Computed values

monoclinic LiPtI4 (space group P2_1/c) | r2SCAN+rVV10 | dNN(Pt–I): 2.67 Å | dNN(Li–I): 2.87 Å